r2SCAN+DMFT at 600 K, paramagnetic, with an assumed rate for phonons gives MgRuO₄ (P2/c) a resistivity at 600 K by DMFT of 385 μΩ cm and a Seebeck coefficient at 600 K by DMFT of -9.2 μV/K. HSE06+D3 predicts that AuSb₄Te₇ (P3̄m1) has a formation energy of -0.09 eV per atom. r2SCANh gives SrGa₂B₂O₇ (Cmcm) (remark: without LO-TO splitting) a highest zone-center phonon of 1416 cm⁻¹. r2SCAN gives Zr₃O (R3̄c) a bulk modulus of 140 GPa.